When Cu4AgSn (F-43m) is calculated with r2SCAN, the interband imaginary permittivity ε″ at 0.5 eV is 125, the interband imaginary permittivity ε″ at 0.75 eV is 44, the interband imaginary permittivity ε″ at 1 eV is 21, the interband imaginary permittivity ε″ at 1.25 eV is 12, the interband imaginary permittivity ε″ at 1.5 eV is 15 and the interband imaginary permittivity ε″ at 2 eV is 19. When ordered Rb0.2K0.8H (C2/m) is calculated with r2SCAN shifted to the HSE06 gap, the refractive index in the long-wavelength limit is 1.59, the clamped-ion dielectric permittivity ε(∞) is 2.51, the n at 589 nm is 1.63, the birefringence in the long-wavelength limit is 0.000, the Δn(589 nm) is 0.000 and the Abbe number Vd is 18. We ran r2SCAN+U shifted to the HSE06 gap on CuMg2Co3O8 (R3m) and found that its refractive index in the long-wavelength limit is 2.95, its clamped-ion dielectric permittivity ε(∞) is 8.72, its n at 589 nm is 1.58, its birefringence in the long-wavelength limit is 0.404, its Δn(589 nm) is 0.518 and its direct absorption onset at α = 1 μm⁻¹ is 1.38 eV. We ran r2SCAN on Sr2MgCu3Ge4 (P-4m2) and found that its heat of formation is -0.38 eV per atom. We ran r2SCAN+rVV10 on Ba2PdAuBi2 (P-6m2) and found that its average Ba Bader charge is 1.33 e, its average Pd Bader charge is -0.73 e, its average Au Bader charge is -0.82 e and its average Bi Bader charge is -0.55 e. When V4GeSiN2 (P-6m2) is calculated with r2SCAN, the volume magnetization μ0M is 0.032 T and the P(EF) is 14 %. We ran HSE06 on Ba4YMn3O12 (R-3m) and found that its calculated Eg (direct) is 0.37 eV. We ran r2SCAN on SrCuAuSi2 (I-4m2) and found that its bare intraband plasma frequency ħω_p is 5.53 eV, its minimum Drude plasma frequency over polarization directions is 5.25 eV, its lowest-energy plasmon is 14.51 eV, its total solar absorptance of an opaque surface is 45 %, its luminous transmittance of a 10 nm thick film is 40 % and its hyperbolic window width is 0.00 eV. When Au6Sn2Si (P21/c) is calculated with r2SCAN, the mean Bader atomic volume of gold is 21.5 Å^3, the mean Bader atomic volume of tin is 20.8 Å^3 and the mean Bader atomic volume of silicon is 11.2 Å^3. We ran HSE06 on Pd3Pb2Te2 (Pmmn) and found that its calculated fundamental gap including spin–orbit effects is 0.00 eV. We ran r2SCAN on TbRu3B2 (P6/mmm) and found that its wavelength of the dip in reflectivity is 520 nm and its dip reflectance is 42 %. We ran r2SCAN on Th8In (I4/mmm) and found that its n(In 5p) per atom summed over filled states is 1.9 and its occupied In 5p band center relative to the Fermi level is -1.93 eV. We ran r2SCAN on Y3RhPd2In2Sn (Amm2) and found that its spectral reflectance R(λ) at 450 nm is 47 %, its spectral reflectance R(λ) at 550 nm is 47 %, its spectral reflectance R(λ) at 633 nm is 47 % and its spectral reflectance R(λ) at 650 nm is 47 %. We ran HSE06 on Cs3Re2OF10 (I4/mmm) and found that its calculated Eg (direct) is 1.80 eV. When C14H9Cu2N5S2 (P-1) is calculated with r2SCAN+rVV10 shifted to the HSE06 gap, the refractive index for 589 nm light polarised at an angle of 29° to the b-axis is 1.85, the index of refraction at 41° to the a-axis for a wavelength of 589 nm is 2.18 and the index of refraction at 49° to the a-axis for a wavelength of 589 nm is 2.73. When Tl2AcPu3O12 (C2/m) is calculated with r2SCAN+U, the n(Tl 6s) per atom summed over filled states is 1.8, the thallium 6s band centre (filled states only, valence band top at zero) is -2.98 eV, the n(Tl 6p) per atom summed over filled states is 0.4, the thallium 6p band centre (filled states only, valence band top at zero) is -2.89 eV, the n(Ac 6d) per atom summed over filled states is 0.9 and the actinium 6d band centre (filled states only, valence band top at zero) is -3.03 eV. When Ba6Sb2I3Br (C2/m) is calculated with r2SCAN+rVV10, the average Ba Bader charge is 1.27 e, the average Sb Bader charge is -1.91 e, the average I Bader charge is -0.94 e and the average Br Bader charge is -0.97 e. When KNa2Tl3Br6 (C2/m) is calculated with r2SCAN+rVV10, the average K Bader charge is 0.83 e, the average Na Bader charge is 0.88 e, the average Tl Bader charge is 0.67 e and the average Br Bader charge is -0.76 e. We ran r2SCAN+U shifted to the HSE06 gap on BaAlCr2O8 (P1) and found that its calculated offset of the absorption onset above the band gap is 0.02 eV, its direct absorption onset at α = 10 μm⁻¹ is 1.58 eV, its direct absorption coefficient at 589 nm is 1.9 per μm and its photovoltaic efficiency limit of a 0.5 μm film from direct optical transitions is 20.0 %. We ran r2SCAN on BaPd5As3 (Cmcm) and found that its plasma frequency is 2.40 eV, its vF,rms is 3.41 ×10⁵ m/s, its resistivity–mean free path product (ρλ) is 31.8 ×10⁻¹⁶ Ω m², its smallest intraband plasma frequency is 1.93 eV, its maximum plasma energy ħω_p is 3.10 eV and its ρλ along the most favorable axis is 21.0 ×10⁻¹⁶ Ω m². We ran r2SCAN on Zr2PdZn (P4/mmm) and found that its n(Zr 4d) per atom summed over filled states is 3.2, its occupied Zr 4d band center relative to the Fermi level is -2.09 eV, its n(Pd 4d) per atom summed over filled states is 9.2, its occupied Pd 4d band center relative to the Fermi level is -3.87 eV, its n(Zn 3d) per atom summed over filled states is 9.9 and its occupied Zn 3d band center relative to the Fermi level is -7.45 eV. When WNBr3 (P-1) is calculated with r2SCAN+rVV10, the conduction-band effective mass is 3.70 m₀. We ran r2SCAN on Cu2S (Imm2) and found that its interband imaginary permittivity ε″ at 3 eV is 12 and its interband imaginary permittivity ε″ at 5 eV is 8.2. When LaYAu2 (Amm2) is calculated with r2SCAN, the plasma frequency is 3.53 eV, the vF,rms is 4.46 ×10⁵ m/s, the resistivity–mean free path product (ρλ) is 18.3 ×10⁻¹⁶ Ω m², the smallest intraband plasma frequency is 3.27 eV, the maximum plasma energy ħω_p is 3.80 eV and the ρλ along the most favorable axis is 15.4 ×10⁻¹⁶ Ω m². We ran r2SCAN on Mg2NiRh (P4/mmm) and found that its interband imaginary permittivity ε″ at 3 eV is 6.7 and its interband imaginary permittivity ε″ at 5 eV is 4.6. We ran r2SCAN on YRhBi (P-62m) and found that its average Y Bader charge is 1.68 e, its average Rh Bader charge is -1.26 e and its average Bi Bader charge is -0.42 e. We ran r2SCAN on Sc4NiRu2Sn (R-3m) and found that its DOS(EF) (with SOC) is 0.40 per eV per atom. When K3TeF7 (Cm) is calculated with r2SCAN shifted to the HSE06 gap, the refractive index n for 589 nm light polarised nearly normal to the b–c plane is 1.52, the index of refraction along b at a wavelength of 589 nm is 1.53 and the refractive index (589 nm, 3° from c) is 1.53. We ran r2SCAN on Sc2Se (P-3m1) and found that its PDOS(EF) of scandium 3d orbitals per eV per atom of Sc is 0.92 and its PDOS(EF) of selenium 4p orbitals per eV per atom of Se is 0.066. We ran r2SCAN on Mg2Mn3AlS8 (C2/m) and found that its worst-axis ρ0λ is 85.1 ×10⁻¹⁶ Ω m² and its transport spin polarization is 45 %. When Ir6CuGa5 (Cmmm) is calculated with r2SCAN, the interband imaginary permittivity ε″ at 0.5 eV is 29, the interband imaginary permittivity ε″ at 0.75 eV is 20, the interband imaginary permittivity ε″ at 1 eV is 19, the interband imaginary permittivity ε″ at 1.25 eV is 20, the interband imaginary permittivity ε″ at 1.5 eV is 18 and the interband imaginary permittivity ε″ at 2 eV is 17. We ran r2SCAN on Ba3PaTi2O9 (P-3m1) and found that its minimum Ti–O interatomic distance is 2.00 Å, its minimum Pa–O interatomic distance is 2.17 Å and its minimum Ba–O interatomic distance is 2.85 Å.